First-principles data

Crystal & Space group & System & Method & Calculated band gap [eV] & experiment \\
\hline
InZnAsTe & #31 & - & HSE06 hybrid DFT & 1.16 & - \\
SrZnSe2 & I-42d & - & r2SCAN+rVV10 & 1.86 & - \\
AlGa$_2$InO$_6$ & #33 & - & HSE06 hybrid DFT & 4.23 & - \\
CaHf(BO3)2 & R-3 & - & DD-r2SCANH with spin-orbit coupling & 8.79 & - \\
AlBaBO$_4$ & #8 & - & HSE06 hybrid DFT & 6.06 & - \\
full-Heusler SnHfNi$_2$ & - & - & HSE06 hybrid DFT & 0.00 & band gap 0 eV (Heusler, a metal, no gap) \\
Ag8Cd4TiSi3S16 & I-4m2 & - & r2SCANh & 1.96 & - \\
MgAg$_2$SiTe$_4$ & #121 & - & HSE06 hybrid DFT & 1.39 & - \\
Ga$_2$Ru & #225 & - & r2SCAN+rVV10 & 0.00 & Ga2Ru (Fddd): optical gap 0.85 eV (298 K) \\
Pd$_3$NiS$_4$ & #84 & - & r2SCAN meta-GGA & 0.26 & - \\
SnMgTeO$_6$ & #163 & - & HSE06 hybrid DFT & 4.11 & - \\
CaCoGe2O6 & C2/c & - & HSE06 hybrid DFT & 3.46 & - \\
Ca(SH)Br & P63mc & - & r2SCAN+rVV10 & 4.53 & - \\
In$_{15}$YCa$_8$O$_{32}$ & #166 & - & r2SCANh & 3.51 & - \\
SnHgNa$_2$Te$_4$ & #82 & - & HSE06 hybrid DFT & 1.65 & - \\
Sn$_2$Ba$_3$ & #96 & - & HSE06 hybrid DFT & 0.77 & - \\
Sc$_2$TeSe$_2$ & #70 & - & HSE06 hybrid DFT & 0.84 & - \\
GeSi$_3$O$_8$ & #154 & start: r²SCAN & GW (G₀W₀@r2SCAN) & 8.86 & - \\
Sc$_4$SrSi$_5$O$_{17}$ & #11 & - & HSE06 hybrid DFT & 6.52 & - \\
Ag16Al15SbSe8S24 & P1 & - & r2SCANh & 2.43 & - \\
SnSb$_4$Te$_7$ & #164 & - & r2SCAN+rVV10 & 0.29 & - \\
Cd$_3$HgTe$_4$ & #121 & - & r2SCAN+rVV10 & 0.74 & Cd0.75Hg0.25Te (alloy, F-43m): optical gap 1.15 eV (film, electrodeposited as x = 0.72, annealed at 300 C with Hg loss, optical absorption) \\
GaAcN & #166 & - & HSE06 hybrid DFT & 0.00 & - \\
Bi$_{16}$La$_{16}$O$_{47}$Se & #1 & - & B3LYP & 4.23 & - \\
HgAsP & R3m & - & HSE06 hybrid DFT & 0.87 & - \\
Ta$_3$LuO$_9$ & #11 & - & DD-r2SCANH with spin-orbit coupling & 5.59 & - \\
monoclinic Y$_2$O$_3$ & - & - & HSE06 hybrid DFT & 5.63 & Y2O3 (Ia-3): band gap 5.6 eV (approximate value) \\
V$_8$RhY$_7$O$_{32}$ & #82 & - & r2SCANh & 1.91 & - \\
NbSi & Pnma & - & r2SCAN+rVV10 & 0.00 & - \\
MnTi2O4 & Pnnm & - & r2SCAN meta-GGA & 0.11 & - \\
ScP$_5$ & #11 & - & HSE06 hybrid DFT & 0.77 & - \\
In$_5$Mn$_2$Hf$_4$ & #55 & - & r2SCAN meta-GGA & 0.00 & - \\